An ordered monolayer of the alcohol C18H38O (R-OH → RO* + H*, R = octadecyl, H* on a surface anion) on bare α-Al2O3(1-102) (2.74 molecules per nm², 2 per cell) was studied in optB88-vdW on rev-vdW-DF2 geometries (remark: not checked against measurements), where its reaction energy per molecule (from the uncoated surface and the gas, negative if favourable) equals -3.83 eV.
A C atom (bonded to 3 H and Si; C-Si 1.86 Å; one of 2 alike) of intact adsorbed SiMe3(NEt2) on Ru(0001) surface with a 1/4 ML p(2×2) oxygen adlayer in hcp hollow sites (surface coverage 0.99 nm⁻²) was studied in r2SCAN ΔSCF on r2SCAN+rVV10 geometries (remark: not checked against measurements; the hole is probably overscreened in this small cell), where its core-level C 1s binding-energy shift (relative to C bonded to 3 H and Si in gaseous SiMe3(NEt2), after adding the adsorbate-free surface's work function) equals -0.14 eV.